## tetragonal Al2GeSe (I-42d, #122), Se-site vacancy
DD-RSH-CAM results
remark: further charges may be stable
E(+2/0) - E_VBM: 0.77 eV
E_CBM - E(+2/0): 1.12 eV
E(0/-2) - E_VBM: 1.43 eV
E_CBM - E(0/-2): 0.46 eV

## La4Si2O7S3 (I41/amd), Mg on La's site, site 16h at 0 0.01 0.34
HSE06 results
E(+1/-1) - E_VBM: 1.02 eV
E_CBM - E(+1/-1): 2.72 eV

## rhombohedral CaSiB2O6 (R-3, #148), substitutional Ge impurity at the B site
DD-RSH-CAM results
E(+1/-1) - E_VBM: 6.69 eV
E_CBM - E(+1/-1): 3.57 eV

## zinc-blende GaSb (F-43m), Zn on Ga's site next to a vacancy of Ga
r2SCAN results
E(-2/-3) - E_VBM: 0.33 eV
E(-3/-4) - E_VBM: 0.59 eV

## SrCaTi2O6 (Pmc21), Ti vacancy
HSE06 results
E(+2/0) - E_VBM: 1.34 eV
E_CBM - E(+2/0): 2.54 eV
E(0/-4) - E_VBM: 1.56 eV
E_CBM - E(0/-4): 2.32 eV

## trigonal Cd2Na14O9 (P-3, #147), Na-site vacancy, 2c site (0, 0, 0.25)
HSE06 results
remark: further charges may be stable
E(0/-1) - E_VBM: 0.76 eV
E_CBM - E(0/-1): 2.12 eV

## orthorhombic Te2SO7 (Pmn2_1, #31), substitutional Nb impurity at the Te site
HSE06 results
remark: further charges may be stable
E(+1/0) - E_VBM: 3.07 eV
E_CBM - E(+1/0): 1.89 eV
E(0/-1) - E_VBM: 3.32 eV
E_CBM - E(0/-1): 1.63 eV
E(-1/-3) - E_VBM: 3.51 eV
E_CBM - E(-1/-3): 1.45 eV

## ullmannite-type IrSbSe, Sb-site vacancy
r²SCAN with HSE06 band edges results
remark: further charges may be stable
E(-1/-2) - E_VBM: 1.26 eV
E_CBM - E(-1/-2): 0.65 eV

## silicon, Au at a substitutional site paired with C at a substitutional site
HSE06 results
E(+1/0) - E_VBM: 0.25 eV
E_CBM - E(+1/0): 0.89 eV
E(0/-1) - E_VBM: 0.61 eV
E_CBM - E(0/-1): 0.54 eV

## Ba2LaBiO6 (C2/m), Sn on Bi's site
HSE06 results
E(+1/-1) - E_VBM: 1.09 eV
E_CBM - E(+1/-1): 2.40 eV

## monoclinic HfO2 (P21/c), S on O's site next to interstitial F
r2SCAN results
remark: S_O–F_i(+6) can rearrange into a lower defect; S_O–F_i(+6) may not be converged; S_O–F_i(+5) can rearrange into a lower defect; the host may rearrange around S_O–F_i(+5); S_O–F_i(+5) may not be converged; S_O–F_i can rearrange into a lower defect
E(+6/+5) - E_VBM: -0.37 eV

## 4H-silicon carbide, substitutional N impurity at the C site paired with a substitutional O impurity at the C site
HSE06 results
E(+3/+2) - E_VBM: 1.64 eV
E_CBM - E(+3/+2): 1.50 eV
E(+2/+1) - E_VBM: 1.72 eV
E_CBM - E(+2/+1): 1.42 eV
E(+1/-1) - E_VBM: 2.88 eV
E_CBM - E(+1/-1): 0.26 eV

## Sc2Mo3O12 (Pbcn), Mg on Sc's site
HSE06 results
E(+1/-1) - E_VBM: 1.05 eV
E_CBM - E(+1/-1): 4.09 eV

## alpha-quartz SiO2 (P3221), Hf on Si's site next to interstitial Cu
r2SCAN results
remark: the host may rearrange around Hf_Si–Cu_i(-1)
E(+1/-1) - E_VBM: 4.58 eV

## Sr3AlP3 (Cmce), P vacancy, site 16g at 0.16 0.2 0.62
DD-RSH-CAM results
remark: further charges may be stable
E(+3/+2) - E_VBM: 0.36 eV
E_CBM - E(+3/+2): 1.65 eV
E(+2/+1) - E_VBM: 0.85 eV
E_CBM - E(+2/+1): 1.15 eV

## monoclinic IGZO (P2/m, #10), antisite Zn on the Ga sublattice, ordered alloy structure
r2SCAN results
E(+1/0) - E_VBM: -0.11 eV
E(0/-1) - E_VBM: 0.21 eV

## wurtzite boron phosphide, interstitial Li atom
r²SCAN with HSE06 band edges results
E(+1/0) - E_VBM: 1.65 eV
E_CBM - E(+1/0): 0.06 eV

## trigonal WAcTmO6 (P312, #149), substitutional Mg impurity at the Tm site
r²SCAN with HSE06 band edges results
remark: 4f levels left out
E(0/-1) - E_VBM: 1.24 eV
E_CBM - E(0/-1): 3.44 eV

## PdGeSeS2 (C2/m), N on S's site, site 4i at 0.13 0 0.96
r²SCAN+rVV10 with HSE06 band edges results
E(0/-1) - E_VBM: 0.79 eV
E_CBM - E(0/-1): 1.25 eV

## beta-Ga2O3 (C2/m), Be on Ga's site next to Be on Ga's site
r2SCAN results
remark: the host may rearrange around Be_Ga–Be_Ga(+1)
E(+1/0) - E_VBM: -0.02 eV

## HgCdS2 (Pna21), Hg vacancy
HSE06 results
E(+4/+2) - E_VBM: 0.11 eV
E_CBM - E(+4/+2): 1.21 eV
E(+2/0) - E_VBM: 0.75 eV
E_CBM - E(+2/0): 0.57 eV
E(0/-2) - E_VBM: 0.80 eV
E_CBM - E(0/-2): 0.52 eV

## monoclinic Zn2CdS3 (Cc, #9), antisite S on the Zn sublattice, site at 0.0 0.25 0.5, multiplicity 4, Wyckoff letter a
r²SCAN with HSE06 band edges results
E(-1/-2) - E_VBM: 1.94 eV
E_CBM - E(-1/-2): 0.88 eV

## pyrite-type MgSe2, substitutional F impurity at the Se site
r²SCAN with HSE06 band edges results
remark: further charges may be stable
E(0/-1) - E_VBM: 0.95 eV
E_CBM - E(0/-1): 1.69 eV

## monoclinic BeLiN (P2_1/c, #14), interstitial H atom
DD-RSH-CAM results
E(+1/-1) - E_VBM: 3.07 eV
E_CBM - E(+1/-1): 1.89 eV

## HfSiO4 (I41/amd), P on Si's site next to interstitial H
HSE06 results
E(+2/0) - E_VBM: 4.23 eV
E_CBM - E(+2/0): 3.01 eV
E(0/-2) - E_VBM: 6.00 eV
E_CBM - E(0/-2): 1.24 eV

## orthorhombic PdCa4N2 (Cmcm, #63), Ca-site vacancy, Wyckoff site 8f, x = 0, y = 0.26, z = 0.6
r²SCAN with HSE06 band edges results
remark: further charges may be stable
E(+1/0) - E_VBM: 0.29 eV
E_CBM - E(+1/0): 0.47 eV
E(0/-1) - E_VBM: 0.67 eV
E_CBM - E(0/-1): 0.09 eV

## Ag3Sn2Ge3P6 (I-43m), Si on P's site
HSE06 results
E(0/-1) - E_VBM: 0.02 eV
E_CBM - E(0/-1): 0.48 eV

## rock-salt CdS (Fm-3m), F on S's site
r²SCAN with HSE06 band edges results
E(+1/0) - E_VBM: 1.23 eV
E_CBM - E(+1/0): 0.00 eV
observed: CdS (P63mc): defect level below the conduction band = 35 meV (for F, donor, anion site), defect level below the conduction band = 35 meV (for F, donor, S site)

## Be2SnGeAs4 (I-4), Sb on Sn's site
r²SCAN with HSE06 band edges results
E(+1/0) - E_VBM: 0.97 eV
E_CBM - E(+1/0): 0.33 eV

## monoclinic rubidium dihydrogen phosphite (P2_1/c, #14), substitutional Ca impurity at the Rb site, 4e site (0.05, 0.02, 0.23)
HSE06 results
E(+1/-1) - E_VBM: 6.03 eV
E_CBM - E(+1/-1): 2.07 eV

## rhombohedral potassium lanthanum sulfide (R-3m, #166), substitutional Ba impurity at the K site
r²SCAN+rVV10 with HSE06 band edges results
E(+1/0) - E_VBM: 3.42 eV
E_CBM - E(+1/0): 0.07 eV

## monoclinic silicon disulfide (P2_1/c, #14), substitutional F impurity at the S site, 4e site (0.25, 0.14, 0.49)
DD-RSH-CAM results
E(+1/0) - E_VBM: 2.66 eV
E_CBM - E(+1/0): 2.29 eV
E(0/-1) - E_VBM: 3.14 eV
E_CBM - E(0/-1): 1.81 eV